Computed values

| formula | symmetry | system | method | ¹¹B nuclear quadrupole coupling eQV_zz/h [MHz] | net spin within the atom's Voronoi cell [electrons] |
|---|---|---|---|---|---|
| h-BN | P63/mmc | vacancy of B, at the measured lattice, charge -1, spin 1, about D3h symmetry, nucleus: B with 3 N at 1.40 to 1.47 Å, 1.4 Å from the atom with the most spin, mean of 6 alike | r2SCAN on HSE06 geometries | 3.55 | 0.003 |